Simulation summary

compound  space group  case  method  remark  result  measured
rutile O2Sn  P42/mnm  -  GW (G0W0@PBEsol)  -  theoretical band-gap energy 2.73 eV  band gap = 3.5 eV (rutile)
InGa3N3As  P3m1  on the lattice of InAl3N3As  r²SCAN  without LO-TO splitting  highest Γ-point phonon frequency 666 cm⁻¹  -
ordered Mg0.4Hg0.2Zn0.4Se  R3m  -  r²SCAN+D3(BJ)+SOC  -  formation enthalpy -0.94 eV atom⁻¹  -
La2PdSi3  C2  -  HSE  -  theoretical band-gap energy 0.00 eV  -
Cd3In2O6  R3m  -  PBEsol+D3  -  formation enthalpy -1.44 eV atom⁻¹  -
MgCd2Zn2O5  Imm2  -  MACE-MPA-0+D3(BJ) (machine-learned potential)  -  V/N 13.7 Å³ per atom  -
KCsLiVTe4  I-4  -  r²SCAN+SOC  -  me* 1.36 m₀  -
ordered PbSnSeTe0.5S0.5  Cm  +1.6% uniaxial deformation along [010], cell otherwise fixed  GGA-PBEsol  -  energy relative to the unstrained structure 1.986 meV per atom; σ_uniaxial (tensile > 0) 1.407 GPa  -